DFT results

Formula & Space group & System & Functional & Result \\
\hline
YScO$_3$ & No. 146 & neutral V$_{O}$ defect (site 2 of 2), 30-atom simulation cell, with respect to the elemental phases & SevenNet-l3i5 (machine-learned potential) & E$_f$ 6.96 eV \\
FeIr$_3$ & No. 221 & Pb$_{Fe}$ defect, substitution level 1/8 & vdW-DF & density of states N(E) averaged over approximately E$_F$ ± 0.4 eV 1.116 states/eV per atom; spin polarization P close to the Fermi level 21.30 % \\
InAl2N3 & Cc & (010) surface, 9.7 Å film & HSE06 & theoretical band gap 2.55 eV \\
YLuS$_2$Te & No. 5 & - & PET-OMat-S (machine-learned potential) & volume 29.5 Å3/atom \\